Calculated properties

[HSE12] LiV3O8 in P21/m, neutral O interstitial, 48-atom cell: calculated widest gap near the Fermi level = 2.818 eV, calculated gap between filled and empty levels = 2.818 eV
[PBEsol] 211 MAX phase Ti2AlC, Ti-site Pt, 6.25% Pt: density of states within about 0.4 eV of the Fermi level = 0.456 states/eV per atom
[vdW-DF2] AgAl4 in I4/mmm, Ag-site Cd, 1 in 5 (remark: doubtful): density of states within about 0.4 eV of the Fermi level = 0.385 states/eV per atom
[HISS+SOC] Y2Sc5N7 in C2/m: calculated band gap = 1.5 eV
[r2SCAN] EuRhAl4SiGe in I4/mmm (remark: doubtful: it includes the strain energy of another functional's geometry): energy of formation = -0.7 eV/atom
[v2-sregTM] SnSi5C2Ge4 in P1: density of states within about 0.4 eV of the Fermi level = 0.216 states/eV per atom
[PBEsol] Ta4CN in C2/m: density of states within about 0.4 eV of the Fermi level = 0.358 states/eV per atom
[HSE06+D3(BJ)] Sn3Pt2S8Se2 in P3m1, neutral vacancy on the S sublattice (site 3 of 8), 60-atom cell, from the pure elements (remark: doubtful: it includes the strain energy of another functional's geometry): defect formation energy = 2.3 eV
[HSE06] Ca4GeTe3S2 in P1: energy of formation = -1.6 eV/atom
[HSE06] (100)-oriented Co2N surface in Pnnm, 8.4 Å film: calculated band gap = 0.0 eV
[optB88-vdW] Mg5LaY2 in I4/mmm: density of states within about 0.4 eV of the Fermi level = 0.738 states/eV per atom
[TM] Pt5AgSi in P4/mmm: density of states within about 0.4 eV of the Fermi level = 0.723 states/eV per atom
[r2SCAN] (10-10)-oriented Ir5Co surface in P-62m, 4.0 Å film (remark: not the ground state): net moment = 0.6 μB/atom
[r2SCAN] Nb4B2SnAs in P-6m2, Nb-site Ta (site 1 of 2), 1 in 16: lattice constant a = 3.347 Å, lattice constant c = 12.92 Å, mean distance from the doped site to its 3 nearest neighbours = 2.282 Å, change in volume per atom = -0.070 %
[r2SCAN] Ca3SiO in Imma, K substituting for Ca (11-fold site), 1 in 18: substitution energy = 2.1 eV
[PET-OMAD-S (machine-learned potential)] (0001)-oriented V3Zn3Al surface in P63/m, 8.7 Å film: surface energy = 1.7 J/m2